DFT results

compound; case; method; shortest bond length between an B atom of the adsorbate and an W atom of the surface [angstrom]
adsorbed BH3 on bare W(110); coverage 0.88 × 10¹⁴ cm⁻², molecular state; RPBE; 2.29